At the Slack's formula on r2SCAN's elastic constants level, KTl₃Zn₂B₄O₁₀ (space group P1̄) shows a Slack-model lattice thermal conductivity κL at room temperature of 0.1 W m-1 K-1.
According to Slack's formula on r2SCAN+rVV10's elastic constants, LSO (Lu₂SiO₅) (space group P2₁/c) has a Slack-model lattice thermal conductivity κL at room temperature of 2.0 W m-1 K-1. In the lab, Lu2SiO5 (monoclinic C, C2/c) shows a thermal conductivity of 5.3 W/(m K) (single crystal).
According to Slack's formula on r2SCAN's elastic constants, Zr₆GeTa₂O₁₈ (space group C2/c) has a Slack-model lattice thermal conductivity κL at room temperature of 3.2 W m-1 K-1.
At the Slack's formula on r2SCAN+rVV10's elastic constants level, Na2Ti4O9 (space group P-3c1) shows a Slack-model lattice thermal conductivity κL at room temperature of 3.3 W m-1 K-1.
At the Slack's formula on r2SCAN+rVV10's elastic constants level, SbAs₃O₆ (space group P2₁2₁2₁) shows a Slack-model lattice thermal conductivity κL at room temperature of 1.2 W m-1 K-1.
At the Slack's formula on r2SCAN+U's elastic constants level, PrBi8Fe7(BO3)16 (space group R-3) shows a Slack-model lattice thermal conductivity κL at room temperature of 1.4 W m-1 K-1.